Calculated properties

| Compound | Symmetry | System | Method | Remark | Result |
|---|---|---|---|---|---|
| trigonal TaW3S5Te3 | #156 | under biaxial strain of -2.25% in the (0001) plane, other dimensions fixed | r²SCAN | - | DOS near EF (about ±0.4 eV) 0.223 states/eV per atom |
| ErZrBi | P4/nmm | - | MS-B86bl | doubtful | DOS near EF (about ±0.2 eV) 2.181 states/eV per atom |
| triclinic CH8N4O4Se | #2 | - | r2SCAN+D3(BJ) | - | E_f -0.48 eV per atom |
| monoclinic MgPbSn2Se4 (magnesium lead tin selenide) | #10 | - | r²SCAN | - | E_f -0.68 eV per atom |